r2SCAN meta-GGA gives KCO2N3 (space group P2_1/c) a dE_g/dP of -25.9 meV/GPa, a calculated volume deformation potential of the band gap aV of 0.40 eV, a calculated derivative of the smallest direct gap with respect to ln V of 0.40 eV and a B of 15.4 GPa.
r2SCAN meta-GGA predicts that CuSb2 (space group Pnnm) has a real relative permittivity (n² − k²) at 633 nm of -21 and an imaginary part of the dielectric function at 633 nm of 28.
r2SCAN meta-GGA gives V6MoRh (space group Cmmm) a C_abs/V of a small sphere in water (400–700 nm) of 9.9 μm²/μm³ and a C_abs/V of a small sphere in water (700–1350 nm) of 3.2 μm²/μm³.
r2SCAN meta-GGA predicts that TlMnUS3 (space group Cmcm) has an average net Bader charge per Tl atom of 0.66 e, an average net Bader charge per Mn atom of 1.04 e, an average net Bader charge per U atom of 1.95 e and an average net Bader charge per S atom of -1.22 e.
r2SCAN meta-GGA gives Li8RhO6 (space group R-3) an electron band mass of 18.00 m_e.
r²SCAN+U gives Rb2NpBr4F2 (space group C2/m) a 4p orbital population per Br atom (occupied states) of 5.5, a centroid of the occupied Br 4p PDOS (E_VBM = 0) of -1.53 eV, a 2p orbital population per F atom (occupied states) of 5.4 and a centroid of the occupied F 2p PDOS (E_VBM = 0) of -4.10 eV.
r2SCAN meta-GGA predicts that LaNi5Ga2 (space group Immm) has a real relative permittivity (n² − k²) at 633 nm of -9.6 and an imaginary part of the dielectric function at 633 nm of 21.
r2SCAN meta-GGA gives LaMg6In6 (space group Immm) a main component Vzz of the EFG tensor at La of 2.98 ×10²¹ V/m², a La quadrupolar asymmetry parameter ηQ of 0.22, a La NQCC (absolute value) of 14.8 MHz and a highest La NQR frequency of 3.16 MHz.
r²SCAN+rVV10 predicts that Na3CeY3Se8 (space group R-3m) has a mean Na Bader volume of 9.6 Å3, a mean Ce Bader volume of 19.2 Å3, a mean Y Bader volume of 15.1 Å3 and a mean Se Bader volume of 38.6 Å3.
r2SCAN meta-GGA gives SrCaPd4 (space group F-43m) a main component Vzz of the EFG tensor at Sr of 0.00 ×10²¹ V/m², a main component Vzz of the EFG tensor at Ca of 0.00 ×10²¹ V/m², a main component Vzz of the EFG tensor at Pd of -11.2 ×10²¹ V/m², a Pd quadrupolar asymmetry parameter ηQ of 0.00, a Pd NQCC (absolute value) of 178 MHz and a highest Pd NQR frequency of 53.5 MHz.
HSE06 hybrid DFT predicts that CsKCdH4 (space group Cmcm) has a calculated smallest valence-to-conduction band separation at the same k-point of 3.89 eV and a calculated fundamental gap including spin–orbit effects of 3.74 eV.
r2SCAN meta-GGA predicts that Ti5Rh6Ga (space group Immm) has a mean Ti Bader volume of 9.6 Å3, a mean Rh Bader volume of 19.1 Å3 and a mean Ga Bader volume of 11.8 Å3.
r2SCAN meta-GGA predicts that Fe6AlSi (space group P4/mmm) has a density of states at the Fermi level of 0.44 per eV per atom.
r²SCAN+rVV10 gives C5H10N2O6 (space group P21) an E above hull of 115 meV atom⁻¹, an atomisation energy per atom of 4.58 eV/atom and a calculated density of 1.64 g cm⁻³.
r2SCAN meta-GGA gives ScIr4Ga3 (space group P4/mmm) a ρλ figure of merit along the worst transport axis of 32.2 ×10⁻¹⁶ Ω m².
r2SCAN meta-GGA gives HfTi3C2 (space group P-3m1) a modulus of elasticity in shear of 51.2 GPa, a Young's modulus of 137 GPa, a Poisson ratio (ν) of 0.34, a calculated density of 6.79 g cm⁻³, a B of 141 GPa and a universal elastic anisotropy (AU) of 24.
r²SCAN+rVV10 gives C6S4I4 (space group P-1) an effective hole mass parallel to a of 1.1 m_e.
r²SCAN+rVV10 gives Tl4TeSe5 (space group I4/m) a formation energy of -0.3 eV/atom.
r2SCAN meta-GGA gives TiRuIr2 (space group P4/mmm) a position of the reflectivity dip of 720 nm and a reflectivity at the dip of 52 %.
HSE06 hybrid DFT predicts that MnGe(BO3)2 (space group R-3) has a calculated smallest valence-to-conduction band separation at the same k-point of 5.08 eV.
r2SCAN meta-GGA gives MgCN2 (magnesium carbodiimide) (space group I-42d) a main component Vzz of the EFG tensor at Mg of -0.98 ×10²¹ V/m², a Mg quadrupolar asymmetry parameter ηQ of 0.47, a Mg NQCC (absolute value) of 4.71 MHz, a highest Mg NQR frequency of 1.36 MHz, a main component Vzz of the EFG tensor at C of -4.36 ×10²¹ V/m² and a C quadrupolar asymmetry parameter ηQ of 0.07.
r2SCAN meta-GGA predicts that WPt4Cu3 (space group I4/mmm) has a stiffness coefficient c11 of 312 GPa, a stiffness coefficient c12 of 195 GPa, a stiffness coefficient c13 of 188 GPa, a stiffness coefficient c33 of 293 GPa, a stiffness coefficient c44 of 108 GPa and a stiffness coefficient c66 of 132 GPa.
HSE06 hybrid DFT gives KGdGe2O6 (space group C2/c) a calculated band-gap energy of 5.4 eV.
GW (G₀W₀@r²SCAN) gives CsNaTe (space group P4/nmm) a calculated band-gap energy of 3.9 eV.
r2SCAN meta-GGA predicts that SrPu2H8 (space group C2/m) has an average volume per atom of 11 A^3/atom.
r2SCAN meta-GGA gives Mn2HfSe4 (space group P4_122) a 3d orbital population per Mn atom (occupied states) of 5.3, a centroid of the occupied Mn 3d PDOS (E_VBM = 0) of -3.10 eV, a 5d orbital population per Hf atom (occupied states) of 2.6, a 4p orbital population per Se atom (occupied states) of 4.9 and a centroid of the occupied Se 4p PDOS (E_VBM = 0) of -3.07 eV.
r²SCAN+rVV10 predicts that PbYInCl6 (space group P-31c) has an In NQCC (absolute value) of 18.7 MHz, a highest In NQR frequency of 3.11 MHz, a main component Vzz of the EFG tensor at Cl of -4.97 ×10²¹ V/m², a Cl quadrupolar asymmetry parameter ηQ of 0.27, a Cl NQCC (absolute value) of 9.81 MHz and a highest Cl NQR frequency of 4.96 MHz.
r2SCAN meta-GGA gives Sr2Au5Al (space group I4mm) (remark: elastically unstable) a stiffness coefficient c11 of 55.1 GPa, a stiffness coefficient c12 of 69.6 GPa, a stiffness coefficient c13 of 44.6 GPa, a stiffness coefficient c33 of 65.4 GPa, a stiffness coefficient c44 of 19.6 GPa and a stiffness coefficient c66 of 22.7 GPa.
r²SCAN+rVV10 gives KBiGa2I6 (space group R3) a shortest Bi–I distance of 3.07 Å, a shortest Ga–I distance of 3.14 Å and a shortest K–I distance of 3.46 Å.
r²SCAN+rVV10 shifted to the HSE06 gap gives Rb3TlI4 (space group I4/mmm) a refractive index at 589 nm (E ⊥ c) of 1.94 and a c-axis refractive index at 589 nm of 1.92.
HSE06 hybrid DFT predicts that BiCrTeO6 (space group P-31c) has a maximum absolute local magnetic moment on Cr (atomic-sphere integration) of 2.45 μ_B.
r2SCAN meta-GGA gives TiTaPd2 (space group P4/mmm) a mean Ti Bader volume of 10.8 Å3, a mean Ta Bader volume of 14.7 Å3 and a mean Pd Bader volume of 18.7 Å3.